monoclinic gallia, ($\mathrm{N_{O}}$–$\mathrm{V_{Ga}}$) defect complex, on the Ga site with 4 O neighbours at a mean 1.84 Å and the O site with 3 Ga neighbours at a mean 1.87 Å, net spin 1 μB at charge -1 and 0 μB at charge -2, in a metastable form at charge -1 by r²SCAN + one-dimensional multiphonon theory with HSE06 coupling (remark: one charge is never the lowest (negative U); the host also self-traps holes; from an extrapolated curve; near or past the s-wave limit, so it only shows fast capture; depends on where the coupling is taken; such values missed their lab check badly, and real capture can be far faster) -> hole-capture cross section of the -2 charge state at 300 K, direct multiphonon process 1.1e-12 cm²
anatase TiO2 (I41/amd), Fe on Ti's site, net spin 4 μB at charge +2 and 3 μB at charge +1 by r²SCAN + one-dimensional multiphonon theory with HSE06 coupling (remark: the same atoms are lower as another defect; the spin is unsure; the host also self-traps holes; from an extrapolated curve; such values missed their lab check badly, and real capture can be far faster) -> hole-capture cross section of the +1 charge state at 300 K, direct multiphonon process 3.2e-17 cm²
InGaZnO$_4$ (indium gallium zinc oxide) (#10), ($\mathrm{Li_{Zn}}$–$\mathrm{N_{O}}$) defect complex, with its cations ordered, on the O site with 2 Ga + 2 Zn neighbours at a mean 2.03 Å, net spin 1 μB at charge +1 and 0 μB at charge 0 by HSE06 + one-dimensional multiphonon theory (remark: one charge is never the lowest (negative U); from an extrapolated curve; such values missed their lab check badly, and real capture can be far faster) -> hole-capture cross section of the 0 charge state at 300 K, direct multiphonon process 9.5e-15 cm², hole-capture cross section of the 0 charge state at 150 K, direct multiphonon process 1.2e-14 cm², hole-capture cross section of the 0 charge state at 450 K, direct multiphonon process 8e-15 cm², hole capture coefficient C$_p$ at 300 K by direct multiphonon capture, initial charge state 0 7.7e-08 cm³/s, apparent activation energy E$_σ$ for hole capture at charge 0, from the cross-section near 300 K -0.01 eV
ZnO (zinc monoxide), $\mathrm{P_{O}}$ defect, net spin 1 μB at charge +6 and 0 μB at charge +5 by HSE06 + one-dimensional multiphonon theory (remark: it has rearranged away from the named sites; the same atoms are lower as another defect; an unsure charge correction; one vibration describes it poorly; from an extrapolated curve; other routes probably dominate; such values missed their lab check badly, and real capture can be far faster) -> electron trapping cross-section at 300 K, direct multiphonon mechanism, trap charge +6 before capture 3.4e-22 cm², electron trapping cross-section at 150 K, direct multiphonon mechanism, trap charge +6 before capture 5.4e-23 cm², electron trapping cross-section at 450 K, direct multiphonon mechanism, trap charge +6 before capture 3.1e-21 cm², electron capture coefficient C$_n$ at 300 K by direct multiphonon capture, initial charge state +6 7.9e-15 cm³/s, activation energy of the electron capture cross-section near 300 K, charge state +6 0.11 eV